First-principles data

According to PBEsol, AgAlPbO4 (space group I-4) has a density of states within about 0.4 eV of the Fermi level of 0.278 states/eV per atom.
According to TASK, Pd2Ge2TeSe (space group P2_1, monoclinic) has a density of states within about 0.4 eV of the Fermi level of 0.225 states/eV per atom.
According to PBEsol, La3TiAl2O9 (space group P-3m1, trigonal) ((11-20)-plane biaxial strain: +1.5%) has a density of states within about 0.4 eV of the Fermi level of 0.324 states/eV per atom, a spin polarisation near the Fermi level of 45.96 %, a largest spin moment on one atom of 0.578 μB, an energy relative to the unstrained cell of 4.465 meV/atom and a mean in-plane stress, positive in tension of 4.576 GPa.
At the rev-vdW-DF2 level, BiS (space group C2/m, monoclinic) (P = 3 GPa) shows a density of states within about 0.4 eV of the Fermi level of 0.384 states/eV per atom.
According to SOGGA, Ag2InSeS2 (space group Cc) (+1% biaxial strain in the (001) plane) (remark: doubtful: the average over energy may be far from the value at the Fermi level itself, and can even change the other way) has a density of states within about 0.4 eV of the Fermi level of 0.483 states/eV per atom.
According to PBEsol, ZrCoSi (space group Pnma, orthorhombic) ((010)-plane biaxial strain: +2.4%) has a density of states within about 0.4 eV of the Fermi level of 0.741 states/eV per atom, an energy relative to the unstrained cell of 14.76 meV/atom and a mean in-plane stress, positive in tension of 6.475 GPa.
At the PBEsol level, Hf2FeAl (space group P4/mmm) (spins 120° spiral) (remark: doubtful) shows a density of states within about 0.4 eV of the Fermi level of 0.823 states/eV per atom, a largest spin moment on one atom of 0.888 μB and an energy relative to the parallel start of 95.73 meV per Fe atom.
At the optB88-vdW level, BaRhSi (space group P213) shows a density of states within about 0.4 eV of the Fermi level of 0.704 states/eV per atom.
According to PBEsol, Mo2W2PdPt7 (space group Pmm2) (+0.75% biaxial strain in the (001) plane) has a density of states within about 0.4 eV of the Fermi level of 0.558 states/eV per atom, an energy relative to the unstrained cell of 3.122 meV/atom and a mean in-plane stress, positive in tension of 4.500 GPa.
At the vdW-DF2 level, Y6As2SbBi3 (space group C2/m) (at 2 GPa) shows a density of states within about 0.4 eV of the Fermi level of 0.159 states/eV per atom.
At the PBEsol level, MnFePtNi9 (space group P4mm, tetragonal) ((001)-plane biaxial strain: -3.6%) shows a density of states within about 0.4 eV of the Fermi level of 1.213 states/eV per atom, a spin polarisation near the Fermi level of -25.50 %, a largest spin moment on one atom of 3.095 μB, an energy relative to the unstrained cell of 29.13 meV/atom and a mean in-plane stress, positive in tension of -12.86 GPa.
According to PBEsol, TaCoSi (space group Pnma, orthorhombic) has a density of states within about 0.4 eV of the Fermi level of 0.461 states/eV per atom, a shear modulus (Hill average) of 143.1 GPa, a Young's modulus (Hill average) of 360.8 GPa, a Poisson's ratio (Hill average) of 0.261, a longitudinal speed of sound in a polycrystal of 6.213 km/s and a transverse speed of sound in a polycrystal of 3.534 km/s.
According to optB88-vdW, FeIrZn4 (space group C2/m, monoclinic) has a density of states within about 0.4 eV of the Fermi level of 0.521 states/eV per atom and a largest spin moment on one atom of 2.395 μB.
According to optB86b-vdW, Ba3Sr3SnPb2Ge3 (space group C2, monoclinic) has a density of states within about 0.4 eV of the Fermi level of 0.448 states/eV per atom.
According to PBEsol, VAu6Li (space group P4/mmm, tetragonal) (same cell size and shape as VAu6Cu) has a density of states within about 0.4 eV of the Fermi level of 0.742 states/eV per atom and a largest spin moment on one atom of 2.300 μB.
At the r²SCAN+D3(BJ) level, AgIn5 (space group I4/mcm, tetragonal) (P = 1 GPa) (remark: doubtful) shows a density of states within about 0.4 eV of the Fermi level of 0.335 states/eV per atom.